| formula | space group | theory | E_form [eV per atom] | experimental value |
|---|---|---|---|---|
| Ca3Sn4Se7 | R-3m | r²SCAN+rVV10 | -1.2 | - |
| Ba3Ta2O7 | I4/mmm | DFT (r2SCAN) | -3.1 | - |
| Ba2AsI | R-3m | r²SCAN+rVV10 | -1.8 | - |
| Ti3B6H | R3 | DFT (r2SCAN) | -0.8 | - |
| Na3NO4 | P2_1 | DFT (r2SCAN) | -1.1 | - |
| NaAsSe2 | Cc | r²SCAN+rVV10 | -0.6 | - |
| Y2AsI2 | R-3m | vdW-DF-cx | -1.6 | - |
| orthorhombic MgSiN2 | Pna2_1 | DFT (r2SCAN) | -1.4 | - |
| matlockite-type SrBrF | P4/nmm | vdW-DF3-opt2 | -3.2 | - |
| Ca2Ni6In | I4_1/amd | DFT (r2SCAN) | -0.2 | - |
| Cs3KCuCl5 | Imm2 | rev-vdW-DF2 | -1.8 | - |
| KNaMoO4 | Pnma | DFT (r2SCAN) | -2.2 | - |
| Rh2CuGe | Fm-3m | DFT (r2SCAN) | -0.4 | - |
| MgCu4Sn-type LaMgNi4 | - | DFT (r2SCAN) | -0.2 | - |
| BaAlF5 | P21 | DFT (r2SCAN) | -4.1 | - |
| KZrS2 | R-3m | DFT (PBE) | -1.5 | - |
| AlB2-type YB2 | P6/mmm | DFT (PBE) | -0.6 | - |
| KSr5TaO8 | Immm | DFT (PBEsol) | -2.8 | - |
| Ba2InN | P2_1/m | r²SCAN+rVV10 | -0.6 | - |
| 1T-NbS2 | P-3m1 | optB86b-vdW | -1.1 | NbS2 (phase not stated): formation enthalpy = -356 kJ/mol (298.15 K) |
| Sr2Sn | Pnma | DFT (r2SCAN) | -0.8 | - |
| NaGaBr4 | P2_12_12_1 | r²SCAN+rVV10 | -1.2 | - |
| TiTcP | P-62m | DFT (PBE) | -1.0 | - |
| ZrCu4Ga2Al6 | Immm | DFT (PBE) | -0.2 | - |
| RbSiF5 | Pnma | DFT (r2SCAN) | -3.4 | - |
| Ga3Al2P5 | Cmc2_1 | DFT (r2SCAN) | -0.6 | - |
| Si(NH2)N | Pca2_1 | r²SCAN+rVV10 | -0.8 | - |
| TlNi2S2 | I4/mmm | DFT (r2SCAN) | -0.4 | - |
| α-Pb3V2O8 | - | r²SCAN+rVV10 | -2.1 | Pb3V2O8 (P21/c): formation enthalpy = -567.7 kcal/mol (powder, 298.15 K, from the elements, solution calorimetry) |
| Zn2P2SeS5 | C2/m | HSE06+D3 | -0.5 | - |
| MgIrPtSi2 | P4/nmm | DFT (PBEsol) | -0.7 | - |
| Td-TaIrTe4 | - | r²SCAN+rVV10 | -0.4 | - |